Computed values

| Compound | Symmetry | Method | Result |
|---|---|---|---|
| FeNi3 | R-3m | r2SCAN | product of resistivity and electron mean free path along the least favourable axis 11.5 ×10⁻¹⁶ Ω m²; spin polarization P of the electric current 44 % |
| Y2NiSn2 | C2/m | r2SCAN | product of resistivity and electron mean free path along the least favourable axis 33.2 ×10⁻¹⁶ Ω m²; spin polarization P of the electric current 15 % |
| LaY2Ir9 | R-3m | r2SCAN | product of resistivity and electron mean free path along the least favourable axis 14.8 ×10⁻¹⁶ Ω m² |
| Hf2MoRu | P4/mmm | r2SCAN | product of resistivity and electron mean free path along the least favourable axis 9.26 ×10⁻¹⁶ Ω m² |
| SrIr2SiAs | I4mm | r2SCAN | product of resistivity and electron mean free path along the least favourable axis 26.1 ×10⁻¹⁶ Ω m² |
| BaIr2Ga3 | Cmcm | r2SCAN | product of resistivity and electron mean free path along the least favourable axis 24.2 ×10⁻¹⁶ Ω m² |
| Zr3Pd3ZnIn2 | Amm2 | r2SCAN | product of resistivity and electron mean free path along the least favourable axis 121 ×10⁻¹⁶ Ω m² |
| V8Ga3 | C2/m | r2SCAN | product of resistivity and electron mean free path along the least favourable axis 55.6 ×10⁻¹⁶ Ω m² |
| Y10Sn3As3 | P-62m | r2SCAN | product of resistivity and electron mean free path along the least favourable axis 41.7 ×10⁻¹⁶ Ω m² |
| Ag2InSn2 | P-1 | r2SCAN | product of resistivity and electron mean free path along the least favourable axis 22.6 ×10⁻¹⁶ Ω m² |
| TiNb3Fe8 | R3m | r2SCAN | product of resistivity and electron mean free path along the least favourable axis 17.0 ×10⁻¹⁶ Ω m²; spin polarization P of the electric current -20 % |
| Y4CuIn3 | P4/mmm | r2SCAN | product of resistivity and electron mean free path along the least favourable axis 31.8 ×10⁻¹⁶ Ω m² |